Within PBE+D3(BJ), WMoS2Se2 in P-6m2 (remark: doubtful) is found to have an average ε∞ of 13.32.
In3Sn2 in C2/m was studied in PBE, where its V/N equals 27 Å³ per atom.